Computed values

We ran rev-vdW-DF2 on the reaction CH3CH* + O* → CH3C* + OH* on the Ru(10-15) surface (remark: this method missed its lab check) and found that its activation energy relative to the separately adsorbed reactants is 1.45 eV. When the reaction CH3OH* + F* → CH3O* + HF* on the Mo(110) surface is calculated with rev-vdW-DF2 (remark: this method missed its lab check; a lower minimum lies just before the saddle), the activation energy relative to the separately adsorbed reactants is 0.43 eV. When the Langmuir–Hinshelwood step cyclo[C(C)CHCHCHCH](a) + O(a) → cyclo[C(C)CCHCHCH](a) + OH(a) over Ir(111) is calculated with optB88-vdW//rev-vdW-DF2 (remark: the same calculation in rev-vdW-DF2 missed its lab check), the activation energy relative to the separately adsorbed reactants is 1.56 eV. When the reaction CH2CHCCH* + O* → CHCHCCH* + OH* on the Rh(211) surface is calculated with rev-vdW-DF2 (remark: this method missed its lab check), the activation energy relative to the separately adsorbed reactants is 1.29 eV.